First-principles data

Q: What does HSE06 give for a neutral Sc-on-Mg antisite (site 2 of 2) in Mg3ScPt12 (P4/mmm) (32-atom cell, from the pure elements) (remark: doubtful: it includes the strain energy of another functional's geometry)?
A: The formation enthalpy is -2.1 eV.

Q: What does r2SCAN give for As2MgP2 (P21/c)?
A: The onset energy of strong light absorption (abs. coeff. 10/μm) is 2.120 eV, the reflectivity at 589 nm is 33.99 %, the real refractive index (589 nm) is 3.736, the Im(ñ) at 589 nm is 0.459, the real refractive index (193 nm) is 1.876 and the Im(ñ) at 193 nm is 2.635.

Task: estimate the PBEsol result for a neutral Ti-on-Al antisite in AlCuIrTi (F-43m) (vs. pure elements, 32 atoms/cell).
Answer: formation enthalpy 0.5 eV

Q: What does MN15-L give for a neutral Sn-on-Rh antisite (site 1 of 3) in Ga3Rh4SnSr2 (P-4m2) (30-atom supercell)?
A: The near-Fermi-level density of states (DOS, window half-width ≈ 0.4 eV) is 0.480 states/eV per atom.

Q: What does HSE06 give for a Cd4MgS5(11-20) slab (R3m) (4.1 Å thin film)?
A: The computed smallest direct gap is 3.336 eV.

Q: What does PBEsol+DMFT give for a substitutional Ti impurity at the Cr site in Al2CrGa (I4/mmm) (1/8 substitution)?
A: The maximum dynamically screened moment of a d shell in the paramagnetic state is 1.635 μB and the maximum instantaneous local moment of a d shell is 2.469 μB.

Q: What does HISS give for the (0 0 1) face of calcium metaplumbate (CaPbO3) (Pnma) (5.7 Å thin film) (remark: doubtful: it includes the strain energy of another functional's geometry)?
A: The surface energy is 1.0 J/m^2.

Task: estimate the MACE-MPA-0 (machine-learned potential) result for Rb2NaBi (Cmcm).
Answer: average volume per atom 46 A^3/atom

Task: estimate the MS-PBEl result for a Ge4Ta3Zr2(1 0 0) slab (P21/c) (13.0 Å thin film).
Answer: work function 4.4 eV

Task: estimate the PBEsol result for a Co2CuRu3(0 1 0) slab (Amm2) (6.6 Å thin film).
Answer: mean nearest-neighbor separation 2.460 Å, slab thickness between the outermost nuclei 5.242 Å and shortest interatomic contact 2.387 Å

Q: What does PBEsol give for a Ga5Mn2(1 0 0) slab (P4/mbm) (13.0 Å thin film)?
A: The near-Fermi-level density of states (DOS, window half-width ≈ 0.2 eV) is 0.444 states/eV per atom, the spin polarisation near the Fermi level is -14.29 % and the maximum local spin moment is 2.682 μB.

Task: estimate the PBEsol result for the (10-10) surface of Y3Ir2NiAl3 (P-62m) (6.0 Å film).
Answer: computed energy gap 0.0 eV

Task: estimate the LDA result for the neutral Pt self-interstitial in Pt2SrZr2 (I4/mmm) (25-atom supercell).
Answer: near-Fermi-level density of states (DOS, window half-width ≈ 0.4 eV) 0.586 states/eV per atom

Task: estimate the PBEsol result for a PtSn2(0 1 0) slab (P21/c) (9.9 Å thin film) (remark: doubtful).
Answer: near-Fermi-level density of states (DOS, window half-width ≈ 0.2 eV) 0.487 states/eV per atom

Task: estimate the rVV10 result for an ultrathin sheet of diindium pentatelluride(II) (thickness of 2 layers).
Answer: average electron effective mass 0.22 m0

Task: estimate the r2SCAN result for a substitutional Co impurity at the Pd site in L12 Cu3Pd (1/8 substitution).
Answer: near-Fermi-level density of states (DOS, window half-width ≈ 0.4 eV) 0.346 states/eV per atom, spin polarisation near the Fermi level -9.64 % and maximum local spin moment 1.924 μB

Task: estimate the PBEsol+DMFT result for Pd substituting for Si in orthorhombic MgSiN2 (Pna21) (1 in 8).
Answer: maximum dynamically screened moment of a d shell in the paramagnetic state 0.602 μB and maximum instantaneous local moment of a d shell 1.185 μB

Task: estimate the PBEsol+DMFT result for beta-Al2TiO5 (Cmcm).
Answer: maximum dynamically screened moment of a d shell in the paramagnetic state 0.000 μB and maximum instantaneous local moment of a d shell 1.172 μB

Q: What does r2SCAN+rVV10 give for BaGe2LaRu2 (P4mm)?
A: The near-Fermi-level density of states (DOS, window half-width ≈ 0.4 eV) is 0.615 states/eV per atom.

Task: estimate the r2SCAN result for a substitutional Ga impurity at the Mn site in potassium manganese fluoride (KMnF3) (I4/mcm) (1/8 substitution).
Answer: net μ_spin per cell 4 μB and maximum local spin moment 4.385 μB

Task: estimate the MACE-MPA-0 (machine-learned potential) result for Ag2Pd5Sc (I4/mmm) (remark: without LO-TO splitting).
Answer: top zone-centre optical mode 200 1/cm

Task: estimate the HSE06 result for an ultrathin sheet of Ge2S3Se5Sn2 (remark: doubtful).
Answer: ionization potential (IP) 6.6 eV

Task: estimate the r2SCAN result for a substitutional Ge impurity at the I site (site 2 of 4) in AuI4NaO12 (P1) (1/8 substitution).
Answer: computed occupied-unoccupied gap 0.668 eV

Task: estimate the HSE06 result for a substitutional Zr impurity at the Ta site (10-fold site) in RuSi2Ta2 (C2/m) (1/12 substitution).
Answer: near-Fermi-level density of states (DOS, window half-width ≈ 0.4 eV) 0.348 states/eV per atom

Q: What does vdW-DF2 give for a neutral Mo-on-W antisite (next to 12 Co, 1 Mo and 3 W) in Co8MoNbW2 (P3m1) (vs. pure elements, 36 atoms/cell) (remark: doubtful: it includes the strain energy of another functional's geometry)?
A: The formation enthalpy is 0.0 eV.

Task: estimate the HSE06 result for a Cs2SbTl(0 1 0) slab (P21/m) (7.1 Å thin film).
Answer: surface energy 0.2 J/m^2

Q: What does MACE-MPA-0 (machine-learned potential) give for CoGaNiTi (F-43m)?
A: The Hill shear modulus is 55.62 GPa, the aggregate Young's modulus Y (VRH) is 151.1 GPa, the elastic stiffness coefficient c11 is 203.9 GPa, the elastic stiffness coefficient c12 is 165.5 GPa, the elastic stiffness coefficient c44 is 109.2 GPa and the Voigt-Reuss-Hill Poisson ratio ν_VRH is 0.359.

Q: What does TASK give for BaO9Si3Sr2 (R3m)?
A: The directionally averaged hole effective mass (harmonic mean) is 1.649 m0.

Q: What does LDA give for a substitutional Mn impurity at the Si site in chalcopyrite cadmium silicon arsenide (Mn doping level: 25%)?
A: The computed occupied-unoccupied gap is 0.000 eV.

Q: What does PBEsol0 give for LiAg3Lu4Te8 (P-3m1) (remark: doubtful: it includes the strain energy of another functional's geometry)?
A: The alloy formation enthalpy from the P-3m1 parent compounds LiLuTe2 and AgLuTe2 is -2.647 meV per atom.

Task: estimate the PBEsol result for the (10-10) surface of RbNiBr3 (P63/mmc) (6.3 Å film) (remark: not the ground state).
Answer: maximum local spin moment 1.372 μB

Q: What does r2SCAN give for a hP6-tungsten diboride(10-10) slab (5.0 Å thin film)?
A: The work function is 4.6 eV.